According to rev-vdW-DF2//r2SCAN+rVV10, the reaction 1/2 F2(g) → F(surface) on initially bare Al(110), after adsorbing 17.8 F per nm² (0.90 nm² cell) (remark: r2SCAN+rVV10 missed its lab check; a rebuilt layer, which a real surface needn't reach) has an average reaction energy from zero to this coverage of -4.61 eV and an incremental reaction energy, averaged from 13.3 per nm² up to this coverage of -4.71 eV. At the r2SCAN+rVV10 level, the reaction 1/2 Cl2(g) → Cl(surface) on initially bare InP(110), after adsorbing 2.7 Cl per nm² (1.47 nm² cell) (remark: this method missed its lab check on metals; a rebuilt layer, which a real surface needn't reach) shows an average reaction energy from zero to this coverage of -1.88 eV and an incremental reaction energy, averaged from 1.4 per nm² up to this coverage of -2.06 eV.